DFT results

crystal, case, functional, remark, r(C-H) [angstrom], height relative to the topmost heavy atom of the surface before adsorption [angstrom]
hydroxylated (001) surface of anatase TiO2 with 4.7 terminal OH groups per nm², "C atom (bonded to 3 H and C; C-C 1.48 Å) of intact adsorbed acetylacetone (enol), adsorbed at an areal density of 0.78/nm²", r2SCAN+rVV10, the real surface's full reconstruction is left out, 1.09, 2.7